{"compound": "sigma-5 (210)[001] symmetric tilt grain boundary in fcc Cu with Mo impurity", "system": "one impurity atom per 0.86 nm²", "method": "r2SCAN meta-GGA", "remark": "not checked against measurements", "solute energy at the most stable free-surface site on either side of the fracture, relative to substitutional solution in bulk Cu (negative = segregates) [eV]": -0.43}
{"compound": "additional K atom in porous low-k organosilicate (SiCOH) containing two CH3 groups for every three Si", "system": "q = +1, mean over supercells", "method": "r2SCAN meta-GGA", "remark": "the glass is a bond-switching model", "Bader charge on the potassium (K) atom before migration [e]": 0.91, "N↑ − N↓ in the initial state of migration [μB]": 0, "nearest-neighbor distance of K in the initial state of migration [Å]": 2.76, "elastic strain energy of the glass network at the start of migration [eV]": 0.33}
{"compound": "bare Ru(0001) surface", "system": "reaction HfCl4 → HfCl3* + Cl* at a full inhibitor layer of diethyl sulfide (bound by Et2S → C2H5S* + C2H5*; 2.5 per nm²), in-plane cell area 1.57 nm², pressure of the gas 10 Pa", "method": "transition-state theory on r²SCAN+rVV10", "remark": "not checked against measurements; the inhibitors move aside, over an unknown barrier; with estimated vibrations", "Arrhenius activation energy Ea with the adsorbed state as initial state, T = 250 °C [eV]": 0.91, "log10 of the frequency factor for reaction of the adsorbed molecule in s⁻¹ at 250 °C": 13.1, "log10 of the rate constant from the adsorbed state in s⁻¹ at 250 °C": 4.4, "log10 of the backward rate constant (s⁻¹) at 250 °C": 12.1, "log10 of the forward rate per site in s⁻¹ at 250 °C, ignoring the reverse reaction": 3.9}
{"compound": "a Si dangling bond (backed by two C and one N) near the interface of nitrided SiO2 on 4H-SiC(11-20)", "system": "0.6 Å into the 4H-SiC from interface 1, total charge 0, reaction: Si-H + H′2 → Si-H′ + HH′", "method": "r2SCAN meta-GGA", "remark": "one path at one site in one model; an end point may not be fully relaxed; the same calculation in HSE06 missed its lab check", "forward reaction barrier [eV]": 2.09, "reverse activation energy [eV]": 1.77, "reaction energy [eV]": 0.33}
{"compound": "adsorbed CH2F2 on hydroxylated anatase-TiO2(001), 4.7 terminal OH/nm²", "system": "adsorbed as the whole molecule, 0.78 per square nanometre", "method": "RPBE-D3//r²SCAN+rVV10", "remark": "not checked against measurements; the real surface's reconstruction is left out", "E_ads (negative for stable adsorption) [eV]": -0.30}
{"compound": "the gas-phase reaction TaCl4(NMe2) → TaHCl4 + MeN=CH2", "method": "r²SCAN-D4//PBE0-D3(BJ)", "remark": "not checked against measurements", "enthalpy change of the reaction at 298 K [kJ mol⁻¹]": 212.4}
{"compound": "diamond cubic Si", "space_group": "Fd-3m, #227", "system": "interstitial Pt (Pt_i), global-minimum configuration found for each charge state", "method": "HSE06 hybrid DFT", "remark": "a charge isn't stable at this strain", "E_f(ε) − E_f(0) for charge state q = +1 with EF at the VBM, biaxial strain ε = -2% in the (001) plane, most favorable orientation [meV]": 253, "E_f(ε) − E_f(0) for charge state q = +1 with EF at the VBM, biaxial strain ε = +2% in the (001) plane, most favorable orientation [meV]": -106, "formation enthalpy change of the defect in charge state +1 with uniaxial loading along [110] to -1% strain, preferred orientation, Fermi energy at the valence-band edge [meV]": 91}
{"compound": "dried amorphous SiO2 substrate with exposed, strained silicon sites and 1.4 × 10¹⁴ free OH groups per cm²", "system": "surface O atom (bonded to H and Si, and to Al of the adsorbate; 0.3 Å below the adsorbate-free surface's top heavy atom) beside intact adsorbed AlCl3, 0.69 nm⁻² coverage", "method": "r²SCAN ΔSCF on r²SCAN+rVV10 geometries", "remark": "its lab check passed, but had no case like this; one small patch, and a learned potential made the glass; the surface is metastable, as it has a lower form; at best metastable, as a reacted form is lower", "O 1s binding energy (referenced to the vacuum level of the adsorbate-free surface, calibrated to one measured line) [eV]": 540.44, "oxygen 1s core-electron binding energy shift (ΔCEBE) from the same level in the substrate [eV]": 2.27, "O 1s core-level shift excluding final-state screening, relative to the same line of the substrate [eV]": 1.85, "ΔBE_final(O 1s) vs. substrate peak [eV]": 0.42}
{"compound": "gas-phase reaction Ag(dmae) → Ag + dmae", "system": "dmae: 2-dimethylaminoethoxo", "method": "ωB97M-V//PBE0-D3(BJ)", "remark": "not checked against measurements", "BDE_298 [kJ mol⁻¹]": 223.5, "reaction free energy at 298 K and 1 bar [kJ mol⁻¹]": 183, "reaction free energy at 500 K and 1 bar [kJ mol⁻¹]": 155, "reaction free energy at 700 K and 1 bar [kJ mol⁻¹]": 126}
{"compound": "HCHO(ads) → HCO(ads) + H(ads) on NiSi(010) (Ni/Si termination, b < a < c)", "method": "RPBE//rev-vdW-DF2", "energy barrier for the surface reaction from the adsorbed initial state [eV]": 0.99, "saddle-point energy with respect to the gaseous reactant [eV]": -0.71}
{"compound": "amorphous In-Zn-O with In:Zn = 5:1", "system": "In atom (bonded to 6 O at 2.15 to 2.27 Å), quenched, defect-free, sample ID 2", "method": "LAK on r²SCAN geometries", "remark": "such values missed their lab check, which had only other elements; a learned potential made the glass", "C_Q(¹¹⁵In) [MHz]": 141}
{"compound": "Si/Ti-terminated Ti5Si3(0001) with one Ti atom 3.8 Å below the surface replaced by W", "method": "r²SCAN+rVV10 on rescaled rev-vdW-DF2 geometries", "remark": "the same calculation in rev-vdW-DF2 missed its lab check on pure metals; the slab may have a lower magnetic state; not fully relaxed", "W_Ti defect formation energy with chemical potentials from solid W and solid Ti [eV]": 0.58}